Computed values

Within r2SCAN+rVV10, Ba5Se3Cl4 (space group R-3m) is found to have a formation energy of -2.68 eV/atom.